First-principles data

CaYMo$_{2}$O$_{8}$ (I-4) | r²SCAN+U | minimum molybdenum–oxygen bond distance d$_{min}$: 1.78 Å | minimum yttrium–oxygen bond distance d$_{min}$: 2.30 Å | minimum calcium–oxygen bond distance d$_{min}$: 2.42 Å
C26H36NiO4P2 (P-1) | r²SCAN+rVV10 | V$_{zz}$ at the Ni nucleus: 2.27 ×10²¹ V/m² | electric field gradient asymmetry η at the nickel nucleus: 0.91 | absolute value of eQV_zz/h at the nickel nucleus: 8.89 MHz | highest pure quadrupole resonance frequency of nickel: 5.02 MHz | V$_{zz}$ at the P nucleus: -10.8 ×10²¹ V/m² | electric field gradient asymmetry η at the phosphorus nucleus: 0.09